## rhombohedral NiSe
DFT (r2SCAN) results
density of states within about 0.2 eV of the Fermi energy: 0.511 states/eV per atom